Simulation summary

orthorhombic ScOBr (Pmmn, No. 59) | HSE06 hybrid DFT | calculated E_g: 4.79 eV